Simulation summary

Calculations on V2FeO6 (C2/m) (600 K) with r²SCAN+U yield a frequency below which heat is carried in 100 nm grains (50%) of 126 cm-1 and a frequency below which heat is carried in 100 nm grains (90%) of 687 cm-1.
With r²SCAN+rVV10, we obtain for ZnSr2SbP (P21/m) (600 K) a frequency below which heat is carried in 100 nm grains (50%) of 49 cm-1 and a frequency below which heat is carried in 100 nm grains (90%) of 109 cm-1.
With DFT-r2SCAN, we obtain for Li4TiO4 (lithium orthotitanate) (Cmcm) (600 K) a frequency below which heat is carried in 100 nm grains (50%) of 116 cm-1 and a frequency below which heat is carried in 100 nm grains (90%) of 316 cm-1.
Calculations on Nd3NbO7 (Pnma) (at 300 K) with DFT-r2SCAN yield a frequency below which heat is carried in 100 nm grains (50%) of 72 cm-1 and a frequency below which heat is carried in 100 nm grains (90%) of 271 cm-1.
Calculations on NaAgO (I4/mmm) (at 300 K) with DFT-r2SCAN yield a frequency below which heat is carried in 100 nm grains (50%) of 60 cm-1 and a frequency below which heat is carried in 100 nm grains (90%) of 241 cm-1.
With DFT-r2SCAN, we obtain for Na2Ba2B10O17(OH)2 (C2) (at 600 K) a frequency below which heat is carried in 100 nm grains (50%) of 69 cm-1 and a frequency below which heat is carried in 100 nm grains (90%) of 574 cm-1.
Calculations on NiNd2BaO5 (Immm) (300 K) with r²SCAN+U yield a frequency below which heat is carried in 100 nm grains (50%) of 91 cm-1 and a frequency below which heat is carried in 100 nm grains (90%) of 307 cm-1.
Calculations on ZnGaAlTe4 (I-4) (at 600 K) with r²SCAN+rVV10 yield a frequency below which heat is carried in 100 nm grains (50%) of 40 cm-1 and a frequency below which heat is carried in 100 nm grains (90%) of 74 cm-1.